Calculated properties

At the PBEsol level, a neutral In vacancy (site 2 of 2) in ScInO3 in R3 (40-atom cell) shows a M_tot per cell of 3 Bohr magnetons and a largest local spin magnetic moment μ_spin of 0.538 Bohr magnetons.

According to WC, an As-for-O substitution (As_O) (site 2 of 2) in monoclinic palladium(II) sulfate (PdSO4) in C2/c (on 1 of 32 sublattice sites) has a M_tot per cell of 1 Bohr magnetons and a largest local spin magnetic moment μ_spin of 0.599 Bohr magnetons.

According to LDA, an As-for-S substitution (As_S) in a sheet of ZnYPS (on 1 of 8 sublattice sites) (remark: doubtful: the moment doesn't fit the electron count, so bands are partly filled on this k-mesh) has a M_tot per cell of 0.778 Bohr magnetons and a largest local spin magnetic moment μ_spin of 0.185 Bohr magnetons.

According to PBEsol, a S-for-Br substitution (S_Br) (next to 1 Pd) in tetragonal HgPdCs2Br6 in I4/mmm (on 1 of 24 sublattice sites) has a M_tot per cell of 1 Bohr magnetons and a largest local spin magnetic moment μ_spin of 0.485 Bohr magnetons.

At the r²SCAN+rVV10 level, a Sc-for-Mg substitution (Sc_Mg) in cubic GaOsNbMg in F-43m (on 1 of 8 sublattice sites) (remark: doubtful: the moment doesn't fit the electron count, so bands are partly filled on this k-mesh) shows a M_tot per cell of 0.693 Bohr magnetons and a largest local spin magnetic moment μ_spin of 0.211 Bohr magnetons.

According to PBEsol, an I-for-Te substitution (I_Te) in tetragonal MgLi2GeTe4 in I-4 (on 1 of 16 sublattice sites) (remark: doubtful) has a M_tot per cell of 0.078 Bohr magnetons and a largest local spin magnetic moment μ_spin of 0.014 Bohr magnetons.

According to LDA (VWN), an Ag-for-Pt substitution (Ag_Pt) (site 3 of 5) in tetragonal CuNi3Pt12 in P4/mmm (8.33% Ag substitution) (remark: doubtful) has a M_tot per cell of 2.369 Bohr magnetons.

According to HSE12s, a Sn-for-vanadium substitution (Sn_V) in tetragonal V2MgO4 in I41/amd (on 1 of 8 sublattice sites) (remark: not the ground state) has a M_tot per cell of 15 Bohr magnetons and a largest local spin magnetic moment μ_spin of 2.240 Bohr magnetons.

According to mBEEF, an As-for-P substitution (As_P) (site 2 of 2) in monoclinic lithium titanium pyrophosphate (LiTiP2O7) in P21 (on 1 of 8 sublattice sites) has a M_tot per cell of 2 Bohr magnetons and a largest local spin magnetic moment μ_spin of 0.955 Bohr magnetons.

According to r2SCAN, a C-for-N substitution (C_N) in rhombohedral Ca3GeN3 in R-3 (on 1 of 12 sublattice sites) has a M_tot per cell of 0.926 Bohr magnetons and a largest local spin magnetic moment μ_spin of 0.220 Bohr magnetons.

According to r2SCAN, a neutral Lu vacancy (site 2 of 2) in Lu2Te3 in Fddd (40-atom cell) (remark: doubtful) has a M_tot per cell of 0.258 Bohr magnetons and a largest local spin magnetic moment μ_spin of 0.071 Bohr magnetons.

At the PBEsol level, a neutral Cl vacancy (V_Cl) (site 1 of 2) in rhombohedral SnPbAg2Cl6 in R3 (30-atom supercell) shows a M_tot per cell of 1 Bohr magnetons and a largest local spin magnetic moment μ_spin of 0.106 Bohr magnetons.

At the r²SCAN+rVV10 level, an As-for-Se substitution (As_Se) (site 3 of 3) in trigonal Sn2Hf3S7Se3 in P3m1 (on 1 of 9 sublattice sites) (remark: doubtful: the moment doesn't fit the electron count, so bands are partly filled on this k-mesh) shows a M_tot per cell of 0.750 Bohr magnetons and a largest local spin magnetic moment μ_spin of 0.188 Bohr magnetons.

According to r²SCAN+D3(BJ)-ATM, Ti substituting for V (site 5 of 5) in V5O12 in P1 (10% Ti) has a M_tot per cell of 1 Bohr magnetons and a largest local spin magnetic moment μ_spin of 0.619 Bohr magnetons.

At the LDA+SOC level, a Ti-for-Ge substitution (Ti_Ge) in rhombohedral GeAs2Te4 in R-3m (on 1 of 4 sublattice sites) (remark: doubtful: the moment doesn't fit the electron count, so bands are partly filled on this k-mesh) shows a M_tot per cell of 0.548 Bohr magnetons, a largest local spin magnetic moment μ_spin of 0.507 Bohr magnetons and a largest magnitude of the atomic orbital moment μ_L of 0.009 Bohr magnetons.

At the PBEsol+SOC level, an Ir-for-Nb substitution (Ir_Nb) in fergusonite lanthanum orthoniobate in C2/c (on 1 of 4 sublattice sites) (remark: doubtful: the moment doesn't fit the electron count, so bands are partly filled on this k-mesh) shows a M_tot per cell of 0.942 Bohr magnetons, a largest local spin magnetic moment μ_spin of 0.500 Bohr magnetons and a largest magnitude of the atomic orbital moment μ_L of 0.133 Bohr magnetons.